Crystal, Case, Theory, Remark, Result
clean Si(111)-2×2 adatom surface, "reaction SnH4(g) → SnH3* + H* (dissociative adsorption; SnH3 goes to the Si adatom and H to the Si rest atom) at an adatom and the nearest rest atom (bare Si and bare Si), A = 1.54 nm² per surface cell", transition-state theory on rev-vdW-DF2//r2SCAN+rVV10, r2SCAN+rVV10 missed its lab check on barriers; a barrierless path may exist; a lower path may exist, "log10 of the rate of crossing the barrier in s⁻¹ (from the gas at 1 Torr, per free site, 400 °C) 3.2; log10 of the rate of crossing the barrier in s⁻¹ (from the gas at 1 Torr, per free site, 600 °C) 3.0; log10 of the rate of crossing the barrier in s⁻¹ (from the gas at 1 Torr, per free site, 800 °C) 3.0; log10 of the rate of crossing the barrier in s⁻¹ (from the gas at 1 Torr, per free site, 1000 °C) 3.0; log10 of the rate constant of crossing the barrier in s⁻¹ (from the adsorbed state, 400 °C) 10.6; log10 of the rate constant of crossing the barrier in s⁻¹ (from the adsorbed state, 600 °C) 10.7"
"Si0.75Ge0.25(001)-(2×1) with H background coverage around the reaction site, fully strained to Si (−1.0%)", "reaction SiH2Cl2(g) → SiH2Cl* + Cl* (dissociative adsorption) at the two atoms of one dimer (bare Si and bare Si), A = 2.36 nm² per surface cell", transition-state theory on RPBE//r2SCAN+rVV10, r2SCAN+rVV10 missed its lab check on barriers; one random arrangement of the alloy, "log10 of the rate of crossing the barrier in s⁻¹ (from the gas at 1 Torr, per free site, 400 °C) -1.1; log10 of the rate of crossing the barrier in s⁻¹ (from the gas at 1 Torr, per free site, 600 °C) -0.5; log10 of the rate of crossing the barrier in s⁻¹ (from the gas at 1 Torr, per free site, 800 °C) -0.1; log10 of the rate of crossing the barrier in s⁻¹ (from the gas at 1 Torr, per free site, 1000 °C) 0.2"
"hydroxylated β-Ga2O3(010), with 5.8 terminal OH and 5.8 bridging OH per nm²", "reaction O-GaMe2* + H2O → O-GaMe(OH)* + CH4 (co-reactant's ligand exchange; following O-H* + GaMe3 → O-GaMe2* + CH4; the grafted Ga is bonded to one O and one OH of the surface), 1.37 nm² cell", transition-state theory on ωB97M-V//r2SCAN+rVV10, r2SCAN+rVV10 missed its lab check on barriers, "log10 of the rate of crossing the barrier in s⁻¹ (from the gas at 1 Torr, per free site, 100 °C) -0.3; log10 of the rate of crossing the barrier in s⁻¹ (from the gas at 1 Torr, per free site, 200 °C) 0.1; log10 of the rate of crossing the barrier in s⁻¹ (from the gas at 1 Torr, per free site, 300 °C) 0.4; log10 of the rate of crossing the barrier in s⁻¹ (from the gas at 1 Torr, per free site, 400 °C) 0.6; log10 of the rate constant of crossing the barrier in s⁻¹ (from the adsorbed state, 100 °C) 0.6; log10 of the rate constant of crossing the barrier in s⁻¹ (from the adsorbed state, 200 °C) 3.2"
Si0.5Ge0.5(100)(2×1) with one Cl per dimer atom, "etch step (*Ge)(*Si)SiCl2 + HCl(g) → (*Ge)SiCl3 + *SiH (HCl breaking the Si-Si back bond; once the site has reacted with 1 Cl2), surface area of 1.22 nm² per cell", transition-state theory on r2SCAN+rVV10, this method missed its lab check on barriers; includes the strain of a crowded layer; one random arrangement of the alloy, "log10 of the rate of crossing the barrier in s⁻¹ (from the gas at 1 Torr, per free site, 25 °C) -21.8; log10 of the rate of crossing the barrier in s⁻¹ (from the gas at 1 Torr, per free site, 250 °C) -11.4; log10 of the rate of crossing the barrier in s⁻¹ (from the gas at 1 Torr, per free site, 600 °C) -5.7; log10 of the rate constant of crossing the barrier in s⁻¹ (from the adsorbed state, 25 °C) -15.4; log10 of the rate constant of crossing the barrier in s⁻¹ (from the adsorbed state, 250 °C) -4.1"
α-cristobalite SiO2(101) with single silanols (one OH per surface Si) at 4.9 per nm², "reaction O-H* + AlMe2Cl → O-AlMeCl* + CH4 (first ligand exchange), A = 1.63 nm² per surface cell", transition-state theory on ωB97M-V//r2SCAN+rVV10 with a CCSD(T) cluster correction, r2SCAN+rVV10 missed its lab check on barriers, "log10 of the rate of crossing the barrier in s⁻¹ (from the gas at 1 Torr, per free site, 400 °C) 4.6; log10 of the rate constant of crossing the barrier in s⁻¹ (from the adsorbed state, 100 °C) 3.3; log10 of the rate constant of crossing the barrier in s⁻¹ (from the adsorbed state, 200 °C) 5.4; log10 of the rate constant of crossing the barrier in s⁻¹ (from the adsorbed state, 300 °C) 6.8; log10 of the rate constant of crossing the barrier in s⁻¹ (from the adsorbed state, 400 °C) 7.8"
"beta-Si3N4 (0001) surface, 6.0 NH2/nm² + 6.0 NH/nm²", "reaction N-SiH(NMe2)2* + NH3 → N-SiH(NH2)(NMe2)* + HNMe2 (co-reactant's ligand exchange; following N-H* + SiH(NMe2)3 → N-SiH(NMe2)2* + HNMe2; the grafted Si is bonded to one NH of the surface), A = 1.50 nm² per surface cell", transition-state theory on r2SCAN+rVV10, this method missed its lab check on barriers, "log10 of the rate of crossing the barrier in s⁻¹ (from the gas at 1 Torr, per free site, 100 °C) -15.0; log10 of the rate of crossing the barrier in s⁻¹ (from the gas at 1 Torr, per free site, 200 °C) -11.5; log10 of the rate of crossing the barrier in s⁻¹ (from the gas at 1 Torr, per free site, 300 °C) -9.3; log10 of the rate of crossing the barrier in s⁻¹ (from the gas at 1 Torr, per free site, 400 °C) -7.7; log10 of the rate constant of crossing the barrier in s⁻¹ (from the adsorbed state, 100 °C) -9.5; log10 of the rate constant of crossing the barrier in s⁻¹ (from the adsorbed state, 200 °C) -5.2"
"Ge(110), with one H on each top Ge atom", "etch step (*Ge)(*GeH)2GeF + H2O(g) → (*Ge)(*GeH)GeF(OH) + *GeH2 (H2O breaking the Ge-Ge chain bond), 1.36 nm² cell", transition-state theory on HSE06-D3(BJ)//r2SCAN+rVV10, r2SCAN+rVV10 missed its lab check on barriers, "log10 of the rate of crossing the barrier in s⁻¹ (from the gas at 1 Torr, per free site, 25 °C) -26.5; log10 of the rate of crossing the barrier in s⁻¹ (from the gas at 1 Torr, per free site, 250 °C) -14.1; log10 of the rate of crossing the barrier in s⁻¹ (from the gas at 1 Torr, per free site, 600 °C) -7.3; log10 of the rate constant of crossing the barrier in s⁻¹ (from the adsorbed state, 25 °C) -21.0; log10 of the rate constant of crossing the barrier in s⁻¹ (from the adsorbed state, 250 °C) -7.1"
"hydroxylated monoclinic HfO2(001), with 7.6 bridging OH per nm²", "etch step *Hf + *OH + HF(g) → *Hf-F + H2O(g) (HF turning OH into H2O), surface area of 1.06 nm² per cell", transition-state theory on RPBE//r2SCAN+rVV10, not checked against measurements; the barrier may be largely the molecule's release from another site; the products lie above the transition state, "log10 of the rate of crossing the barrier in s⁻¹ (from the gas at 1 Torr, per free site, 600 °C) 1.6; log10 of the rate constant of crossing the barrier in s⁻¹ (from the adsorbed state, 25 °C) 7.8; log10 of the rate constant of crossing the barrier in s⁻¹ (from the adsorbed state, 250 °C) 9.9"
hydroxylated α-Al2O3(0001) surface (15.3 bridging OH/nm²), "etch step *Al + *OH + HF(g) → *Al-F + H2O(g) (HF turning OH into H2O), surface area of 1.37 nm² per cell", transition-state theory on rev-vdW-DF2//r2SCAN+rVV10, not checked against measurements; a lower path may exist, "log10 of the rate of crossing the barrier in s⁻¹ (from the gas at 1 Torr, per free site, 250 °C) -6.4; log10 of the rate of crossing the barrier in s⁻¹ (from the gas at 1 Torr, per free site, 600 °C) -2.6; log10 of the rate constant of crossing the barrier in s⁻¹ (from the adsorbed state, 25 °C) -17.6; log10 of the rate constant of crossing the barrier in s⁻¹ (from the adsorbed state, 250 °C) -4.3; log10 of the rate constant of crossing the barrier in s⁻¹ (from the adsorbed state, 600 °C) 2.7"
otherwise H-covered 4H-SiC(0001), "reaction H(g) + CH3* → CH4(g) (abstraction by a radical) at a surface Si atom, a neighbouring Si bears H, 0.98 nm² cell", transition-state theory on r2SCAN+rVV10, this method missed its lab check on barriers, "log10 of the rate of crossing the barrier in s⁻¹ (from the gas at 1 Torr, per free site, 1100 °C) 2.7; log10 of the rate of crossing the barrier in s⁻¹ (from the gas at 1 Torr, per free site, 1350 °C) 3.2; log10 of the rate of crossing the barrier in s⁻¹ (from the gas at 1 Torr, per free site, 1600 °C) 3.6"
"H/AlN(0001), with the reaction site excluded from the H coverage", "reaction GaH(g) + NH2* → NH(GaH2)* (insertion in a surface bond) at a surface Al atom, H adatoms at 0.75 per surface atom, one of them on an adjacent Al, 1.00 nm² cell", transition-state theory on HSE06-D3(BJ)//r2SCAN+rVV10, not checked against measurements; a lower path may exist; the surface rearranged as it relaxed, "log10 of the rate of crossing the barrier in s⁻¹ (from the gas at 1 Torr, per free site, 1100 °C) 1.7; log10 of the rate of crossing the barrier in s⁻¹ (from the gas at 1 Torr, per free site, 1350 °C) 1.9; log10 of the rate of crossing the barrier in s⁻¹ (from the gas at 1 Torr, per free site, 1600 °C) 2.1; log10 of the rate constant of crossing the barrier in s⁻¹ (from the adsorbed state, 1100 °C) 2.4; log10 of the rate constant of crossing the barrier in s⁻¹ (from the adsorbed state, 1350 °C) 4.1; log10 of the rate constant of crossing the barrier in s⁻¹ (from the adsorbed state, 1600 °C) 5.4"
β-phase ZrF4(100), "ligand transfer F* + GeCl4 → Cl* + GeFCl3, which hands Cl to a top Zr atom (originally bonded to 6 F), surface area of 1.54 nm² per cell", transition-state theory on HSE06-D3(BJ)//r2SCAN+rVV10, r2SCAN+rVV10 missed its lab check on barriers; the products lie above the transition state, "log10 of the rate of crossing the barrier in s⁻¹ (from the gas at 1 Torr, per free site, 150 °C) -2.7; log10 of the rate of crossing the barrier in s⁻¹ (from the gas at 1 Torr, per free site, 250 °C) -2.2; log10 of the rate of crossing the barrier in s⁻¹ (from the gas at 1 Torr, per free site, 350 °C) -1.8; log10 of the rate constant of crossing the barrier in s⁻¹ (from the adsorbed state, 150 °C) 2.9; log10 of the rate constant of crossing the barrier in s⁻¹ (from the adsorbed state, 250 °C) 4.5; log10 of the rate constant of crossing the barrier in s⁻¹ (from the adsorbed state, 350 °C) 5.7"